r2SCAN meta-GGA gives the PdGe/3C-SiC (001) metal-semiconductor junction an interfacial energy γ of 1.34 J/m². r2SCAN meta-GGA gives the V$_2$AlC/c-BN (110) metal-semiconductor junction an interfacial energy γ of 2.37 J/m². r2SCAN meta-GGA gives the IrSn$_2$/AlGaN$_2$ (000-1) metal-semiconductor junction an interfacial energy γ of 2.28 J/m². r2SCAN meta-GGA predicts that the TiSb$_2$/ZnO (10-10) metal-semiconductor junction has an interfacial energy γ of -1.80 J/m². r2SCAN meta-GGA gives the Sc$_3$RuC$_4$/6H-SiC (0001) metal-semiconductor junction an interfacial energy γ of 1.58 J/m². r2SCAN meta-GGA predicts that the ScNi$_2$Ga/ZnO (10-10) metal-semiconductor junction has an interfacial energy γ of -2.56 J/m². r2SCAN meta-GGA predicts that the YPt$_3$/SiGe (001) metal-semiconductor junction has an interfacial energy γ of -0.33 J/m². r2SCAN meta-GGA gives the ErSb/β-Ga$_2$O$_3$ (001) metal-semiconductor junction an interfacial energy γ of -2.85 J/m². r2SCAN meta-GGA predicts that the RhGe/Ge (110) metal-semiconductor junction has an interfacial energy γ of 0.96 J/m². r2SCAN meta-GGA gives the ZrRu/AlN (0001) metal-semiconductor junction an interfacial energy γ of 2.52 J/m². r2SCAN meta-GGA predicts that the YS/ZnS (001) metal-semiconductor junction has an interfacial energy γ of -1.25 J/m². r2SCAN meta-GGA gives the C$_{49}$-TiSi$_2$/Si (111) metal-semiconductor junction, with interfacial Pd an interfacial energy γ of 1.01 J/m².